Computed values

crystal	space group	system	theory	remark	result
isolated Mo adatom on 2 ML of pseudomorphic Mo on Ta(110)	-	-	RPBE	the same calculation in r2SCAN+rVV10 missed its lab check on metal adatoms; the added element's arrangement is assumed	adsorption energy from the free atom (negative if bound) -4.484 eV
the gas-phase dissociative electron attachment e⁻ + Ti(NH2)3 → Ti(NH2)2 + NH2⁻	-	-	CCSD(T)//ωB97X-D3(BJ)	not checked against measurements	thermochemical threshold energy at 0 K 3.53 eV
bare RuAl(110)	-	surface Ru atom (bonded to 6 Al and 4 Ru, and to O of the adsorbate; 0.1 Å above the adsorbate-free surface's top heavy atom) beside intact adsorbed iPrOH, coverage 1.00 per nm²	r2SCAN+rVV10	-	shortest bond length Ru-Al 2.58 Å; longest bond length Ru-Al 2.64 Å; shortest bond length Ru-Ru 2.97 Å; longest bond length Ru-Ru 3.04 Å; bond length Ru-O (to the adsorbate) 2.26 Å
zincblende AsGa	-	gallium-site manganese, net spin 4 μB at charge 0 and 5 μB at charge -1	HISS	depends on the cell's size; such values missed their lab check	vertical emission energy if radiative (electron capture at charge 0) 1.55 eV; vertical photoionization energy (electron release from charge -1) 1.64 eV; vertical emission energy if radiative (hole capture at charge -1) 0.07 eV; vertical photoionization energy (hole release from charge 0) 0.17 eV
a-In–Ga–Zn–O with cation ratio In:Ga:Zn = 10:1:1	-	In atom (bonded to 6 O; 3.54 Å from the defect) at an O vacancy holding one H (charge +1; as H on metal; the missing O was bonded to 4 In; nearest metals In at 2.1 Å, In at 2.2 Å, In at 2.3 Å, In at 2.6 Å and In at 3.5 Å)	LAK on r2SCAN geometries	such values missed their lab check, which had only other elements; a learned potential made the glass	quadrupole coupling C_Q of ¹¹⁵In -142 MHz
gas-phase reaction Al(CH3CH(CH2)CH3)2(acac) → Al(CH3CH(CH2)CH3)2 + acac	-	acac: acetylacetonate	optB88-vdW//PBE0-D3(BJ)	not checked against measurements	reaction enthalpy at 298 K 556.7 kJ/mol
amorphous SiO2 with a methylated surface, used as a model of SiOCH, having 2.8 Si-CH3 and 1.4 OH per square nanometer	-	reaction C3H9OSi* + H* → C3H10OSi at a full inhibitor layer of (dimethylamino)trimethylsilane (bound by SiMe3(NMe2) + H* → SiC3H9* + C2H7N; 0.7 per nm²), 1.45 nm² cell	optB88-vdW//r2SCAN+rVV10	r2SCAN+rVV10 missed its lab check on layers' densities and losses; from a constrained structure, not a true saddle; one patch of a glass that a learned potential made; the products lie above the transition state; the saddle may be that of another motion; the slab may have a lower form	activation barrier 5.29 eV
bare Ru(0001)	-	ordered monolayer of the alkyne C14H26 (R-C≡CH → RCC* + ½ H2, R = dodecyl), 5.29 molecules per nm², 1 per cell	rev-vdW-DF2	this kind of calculation missed its lab check	monolayer thickness (from the uncoated surface's top atom to the molecules', not counting H) 17.0 Å
antiperovskite CSc3Tl	-	r2SCAN structure	PBEsol + Boltzmann transport with a constant mean free path	not checked against measurements; its Fermi surface is small, so slight doping could change this greatly	transverse orbital magnetoresistance Δρ/ρ (averaged over three axes, with field times mean free path at 100 T nm) 6.5 %; transverse orbital magnetoresistance Δρ/ρ (averaged over three axes, with field times mean free path at 1000 T nm) 190 %; longitudinal orbital magnetoresistance Δρ/ρ (averaged over three axes, with field times mean free path at 100 T nm) 1.4 %; longitudinal orbital magnetoresistance Δρ/ρ (averaged over three axes, with field times mean free path at 1000 T nm) 9.3 %
gas-phase reaction SbH2Ph → SbH + C6H6	-	-	transition-state theory on ωB97M-V//PBE0-D3(BJ)	not checked against measurements; the products need a change of spin	log10 of the high-pressure rate constant in s⁻¹ (200 °C) -4.6; log10 of the high-pressure rate constant in s⁻¹ (300 °C) -1.5; log10 of the high-pressure rate constant in s⁻¹ (400 °C) 0.6
SiF4 on Si/Mo(110) at an Si precoverage of 14.3 atoms/nm²	-	1.12 nm² cell	rev-vdW-DF2	-	longest F-Si bond length within the adsorbate 1.58 Å
CO adsorbed on fluorinated monoclinic ZrO2(-111), with 18.0 F per nm²	-	coverage 0.75 per nm², intact	r2SCAN+rVV10	the surface is metastable, as it has a lower form	net Bader charge on the adsorbate 0.05 e; vacuum level shift on adsorption -0.22 eV
LuSi	Cmcm, No. 63	jump of one host Lu atom into a neighboring Lu vacancy, 3.58 Å jump with fractional vector -0.5, 0.22, -0.5	DFT (r2SCAN)	not checked against measurements	energy barrier 2.29 eV
antipolar orthorhombic (Pbca) ZrO2 with Ni on 3.12% of the cation sites and compensating vacancies on 1.56% of the O sites	-	stress-free, one quasi-random Zr31NiO63 cell	DFT-LDA	not checked against measurements	shortest edge of the pseudocubic cell 4.982 Å; middle edge of the pseudocubic cell 5.041 Å; longest edge of the pseudocubic cell 5.203 Å
a regular O atom near the interface of amorphous HfO2 on amorphous InGaZnO4	-	0.7 Å into the amorphous HfO2 from interface 2, total charge +1, reaction: O-H → H on another O, sought towards the channel's middle	HSE06 + transition-state theory with a kT/h prefactor	one path at one site in one model; not checked against measurements	log10 of the zero-point-corrected reverse rate per second (at 125 °C) 6.3; log10 of the zero-point-corrected reverse rate per second (at 400 °C) 9.2
reaction SiH3CH2CHCH2(a) → SiH2CH2CHCH2(a) + H(a) on RhSi(011) in the MnP structure with Si termination (axes b < a < c)	-	-	RPBE//rev-vdW-DF2	not checked against measurements	reaction energy (each species adsorbed separately) -0.76 eV
gas-phase reaction Pd(C5Me5)2 → Pd(C5Me5) + C5Me5	-	-	a collision-limit estimate on ωB97M(2)//PBE0-D3(BJ)	not checked against measurements; far from the other functionals; a ground state's spin is unsure	log10 of an upper bound on the high-pressure rate constant in s⁻¹ (200 °C) -10.9; log10 of an upper bound on the high-pressure rate constant in s⁻¹ (300 °C) -5.1; log10 of an upper bound on the high-pressure rate constant in s⁻¹ (400 °C) -1.1
clean Ir(111)	-	Cl atom (bonded to 3 Ir of the surface) of reacted SiCl2 (split into ClSi (on Ir) and Cl (on Ir)), coverage 0.98 per nm²	PBEsol ΔSCF on r2SCAN+rVV10 geometries	not checked against measurements; other products may be lower	core-level Cl 2p3/2 binding-energy shift (relative to Cl bonded to Si in gaseous SiCl2, after adding the adsorbate-free surface's work function) -1.65 eV
anatase TiO2	-	(112) film at -0.5% biaxial strain, space group C2/c, the ideal anatase cell's axes a ≤ b	PBEsol on r2SCAN+rVV10 geometries	not checked against measurements	mean Born effective charge of Ti along a 6.57 e; mean Born effective charge of Ti along b 6.57 e; mean Born effective charge of Ti along c 5.73 e; mean Born effective charge of O along a -3.28 e; mean Born effective charge of O along b -3.28 e; mean Born effective charge of O along c -2.86 e
clean Si(001)-(2×1) under +3.0% biaxial strain	-	reaction SiH2Cl2(g) → SiHCl2* + H* (dissociative adsorption) at the two atoms of one dimer (bare Si and bare Si), 2.51 nm² cell	transition-state theory on HSE06-D3(BJ)//r2SCAN+rVV10	r2SCAN+rVV10 missed its lab check on barriers	log10 of the rate constant of crossing the barrier in s⁻¹ (from the adsorbed state, 800 °C) 10.8; log10 of the rate constant of crossing the barrier in s⁻¹ (from the adsorbed state, 1000 °C) 10.9
a-In–Ga–Zn–O with cation ratio In:Ga:Zn = 4:1:1	-	O atom (of a hydroxyl; neighbours Ga at 1.85 Å (which has 4 O), In at 2.16 Å (4 O); H at 1.007 Å; 1.01 Å from the defect) at an O vacancy holding two H (charge +2; as one H on metal and a hydroxyl; the missing O was bonded to 2 In, 1 Ga and 1 Zn; nearest metals In at 1.6 Å, Ga at 2.4 Å, In at 2.5 Å, Zn at 2.8 Å and In at 3.7 Å)	LAK on r2SCAN geometries	such values missed their lab check; a learned potential made the glass	quadrupole coupling C_Q of ¹⁷O 5.41 MHz; field-gradient asymmetry η 0.70
O vacancy near the nitrided SiO2/4H-SiC interface (polar faces)	-	3.0 Å into the amorphous SiO2 from interface 1, the Si face, (0001), of 4H-SiC against nitrided SiO2, at a site bonded to 2 Si	hybrid DFT (HSE06)	one site in one model; shallow levels aren't counted; a lower state of another sort isn't counted	stable charge with the Fermi level at the VBM of 4H-SiC 2 e; stable charge with the Fermi level at the CBM of 4H-SiC 0.00 e
a-HfO2 surface, F surface density 6.7 nm⁻²	-	reaction Hf* + 4 F* + CH4(g) → Hf vacancy + HfF3(CH3)(g) + HF(g) at a top Hf atom (originally bonded to 5 F and 1 O), 1.19 nm² cell	HSE06-D3(BJ)//r2SCAN+rVV10	r2SCAN+rVV10 missed its lab check on which materials etch; one patch of a glass that a learned potential made; the surface is metastable, as it has a lower form	overall reaction energy per atom removed 6.13 eV
adsorbed SiH3Cl on the Si-terminated (111) surface of C54-phase TiSi2 at a preadsorbed Si coverage of 8.8 atoms nm⁻²	-	1.36 nm² cell	RPBE//rev-vdW-DF2	the same calculation in rev-vdW-DF2 missed its lab check on clean surfaces	adsorption energy (negative if bound) 0.18 eV